Simulation summary

| Formula | Space group | System | Functional | Remark | Electron affinity [eV] | experiment |
|---|---|---|---|---|---|---|
| SnSeS | Imma, No. 74 | (110)-oriented surface, 5.3-Å-thick slab | PBE | - | 4.62 | - |
| In2GaSe2S | - | freestanding sheet | PBE0@PBE | doubtful | 3.88 | - |
| Sc4Sb4Se8Te3S | - | sheet | PBEsol | doubtful | 4.01 | - |
| ZnTiO3 | Pna21 | (010) surface, 7.6 Å film | HSE06 | - | 3.59 | - |
| MgCaO2 | R-3m, No. 166 | (10-10)-oriented surface, 3.7-Å-thick slab | PBE | - | 1.17 | - |
| Sb2OTe2 | C2/m, No. 12 | freestanding sheet, thickness 1 layer | HSE06 | - | 3.59 | - |
| Ge5Si | P3m1, No. 156 | (11-20)-oriented surface, H-terminated 8.1 Å slab | PBE | - | 3.49 | - |
| GaAl5N6 | P31m | (10-10) surface, 4.7 Å film | PBE0@PBE | - | 2.82 | - |
| rock-salt lead(II) selenide | - | (110)-oriented surface, 13.1-Å-thick slab | PBE | - | 3.75 | PbSe (Fm-3m): electron affinity = 4.2 eV |
| bismuth trisulfide | - | freestanding sheet | PBE+D3(BJ) | - | 5.25 | - |
| GaIn2PAs2 | I-4m2, No. 119 | (100)-oriented surface, 8.4-Å-thick slab | rSCAN | - | 4.09 | - |
| CdBrI | P3m1 | sheet, 2 layers | r2SCAN+rVV10 | doubtful | 4.12 | - |
| ordered Si0.5Ge0.25Sn0.25 | P3m1, No. 156 | (11-20)-oriented surface, H-terminated 8.2 Å slab | PBE | - | 3.46 | - |
| SnPtS4 | P2/m | sheet, 1 layer | WC | - | 4.79 | - |
| wurtzite zinc(II) sulfide | - | (11-20)-oriented surface, 3.8-Å-thick slab | HSE06@PBE | - | 2.83 | ZnS (phase not stated): electron affinity = 3.9 eV (300 K) |
| diamond cubic silicon | - | (001)-oriented surface, H-terminated 10.9 Å slab | HSE06@PBE | - | 3.54 | - |
| SnGeSb4Se8 | C2/m | sheet, 1 layer | HSE06 | - | 4.85 | - |
| Sn3S2Se4 | Cm, No. 8 | freestanding sheet, thickness 1 layer | LDA | doubtful | 5.26 | - |
| Ge2N2O | Cc, No. 9 | (010)-oriented surface, 10.8-Å-thick slab | PBE | - | 4.80 | - |
| wurtzite ZnTe | P63mc | (10-10) surface, 7.5 Å film | PW91 | - | 3.61 | ZnTe (F-43m): electron affinity = 3.5 eV (approximate value) |
| yttrium mononitride | - | (001) surface slab, approx. thickness 15 Å, La instead of the outermost Y | LDA | - | 2.24 | - |
| silicon nitride | - | (0001) surface slab, approx. thickness 7 Å, Sb instead of the outermost N | PBE | - | 3.70 | - |
| CsInI2 | P-3m1 | (10-10) surface, 13.4 Å film | HSE06@PBE | - | 2.47 | - |
| In2SeS | - | As substituting for Se in a sheet, 1 in 8 | r2SCAN | - | 5.65 | - |
| gallium(II) sulfide | P-6m2, No. 187 | freestanding sheet, 4 ML | r2SCAN+D3(BJ) | - | 3.78 | - |
| Na3Li3Cl4I2 | P2/m, No. 10 | (110)-oriented surface, 6.9-Å-thick slab | HSE06@PBE | - | 1.79 | - |
| schiavinatoite (BNbO4) | - | (110)-oriented surface, 8.9-Å-thick slab | PW91 | - | 5.32 | - |
| W4S3O5 | - | neutral vacant O site (site 4 of 4) in a sheet, supercell of 36 atoms | PBE | doubtful | 4.22 | - |
| SnPtSe4 | C2/m | sheet, 2 layers | rev-vdW-DF2 | - | 5.05 | - |
| ordered Ga0.5Al0.5N | P3m1, No. 156 | (11-20)-oriented surface, 9.5-Å-thick slab | LDA | - | 3.92 | - |
| ordered Cd0.5Mg0.5Te | P3m1, No. 156 | (11-20)-oriented surface, 4.6-Å-thick slab | PBE | - | 3.26 | - |
| orthorhombic zinc silicon nitride | Pna2_1, No. 33 | (100)-oriented surface, 10.5-Å-thick slab | PBEsol | - | 3.56 | - |